Calculations on neutral aluminum on the silicon site (Al_{Si}) in Al3 Co2 Si1 (Fd-3m, no. 227) (cell size N_atoms = 24) with LDA yield a density of states within about 0.4 eV of the Fermi energy of 0.286 states/eV per atom. With PBEsol, we obtain for neutral zirconium on the aluminum site (Zr_{Al}) in Al1 Ga2 Zr1 (I-4m2, no. 119) (cell size N_atoms = 36) a density of states within about 0.4 eV of the Fermi energy of 0.349 states/eV per atom. With vdW-DF3-opt2, we obtain for neutral carbon on the nitrogen site (C_{N}) (site 1 of 5) in C1 N5 Nb1 Ti5 (P3m1, no. 156) (cell size N_atoms = 48) (remark: doubtful: the k-mesh, or the interpolation on it, may be too coarse) a density of states within about 0.4 eV of the Fermi energy of 0.371 states/eV per atom. Calculations on Ca1 Se6 Sn4 (Cmm2, no. 35) with PBEsol+D3 yield a density of states within about 0.4 eV of the Fermi energy of 0.460 states/eV per atom. Calculations on MgZrPtPd (F-43m) with optB86b-vdW yield a density of states within about 0.4 eV of the Fermi energy of 0.616 states/eV per atom. Calculations on substitutional silicon on the germanium site (Si_{Ge}) in Ge2 Rh3 (P-3m1, no. 164) (substitution level 1/12) with r2SCAN (remark: doubtful) yield a density of states within about 0.4 eV of the Fermi energy of 0.299 states/eV per atom. With r2SCAN+rVV10, we obtain for neutral palladium on the silicon site (Pd_{Si}) in Mg1 Pd1 Si2 Sr1 (I-4m2, no. 119) (cell size N_atoms = 25) a density of states within about 0.4 eV of the Fermi energy of 0.364 states/eV per atom. Calculations on Ba5Ga2Al3Sn (P-6m2) with HISS yield a density of states within about 0.4 eV of the Fermi energy of 0.324 states/eV per atom. Calculations on a substitutional nickel impurity (Ni_{Sb}) in rhombohedral elemental antimony (R-3m, no. 166) (substitution level 1/32) with PBEsol yield a density of states within about 0.4 eV of the Fermi energy of 0.401 states/eV per atom. With HSE06, we obtain for Al2 Ni1 (Fm-3m, no. 225) a density of states within about 0.4 eV of the Fermi energy of 0.361 states/eV per atom. Calculations on neutral germanium on the indium site (Ge_{In}) (site 2 of 2) in ordered InSn0.5Ge0.5Te2 (P2/m, no. 10) (cell size N_atoms = 32) with r2SCAN+rVV10+SOC yield a density of states within about 0.4 eV of the Fermi energy of 0.352 states/eV per atom. Calculations on a neutral carbon vacancy (V_{C}) (next to 2 Ta and 4 Zr) in C5 Ta2 W1 Zr2 (C2/m, no. 12) (cell size N_atoms = 30) with HSE06 yield a density of states within about 0.4 eV of the Fermi energy of 0.257 states/eV per atom. Calculations on Li substituting for Ni in NiCuSn2 (Pmma) (1 in 8) with HSE06 yield a density of states within about 0.4 eV of the Fermi energy of 0.355 states/eV per atom. Calculations on 1T-vanadium(IV) selenide with rVV10 yield a density of states within about 0.4 eV of the Fermi energy of 0.701 states/eV per atom, a DOS spin polarization near E_F of 28.34 % and a largest single-site spin moment (m_max) of 0.841 μB. With optB88-vdW, we obtain for a substitutional platinum impurity (Pt_{Ag}) in Ag (metallic silver) (dopant: Pt, 12.5%) a density of states within about 0.4 eV of the Fermi energy of 0.260 states/eV per atom. Calculations on Ag1 O8 P2 Rh1 (C2/m, no. 12) with PBEsol yield a density of states within about 0.4 eV of the Fermi energy of 0.510 states/eV per atom and a largest single-site spin moment (m_max) of 0.003 μB.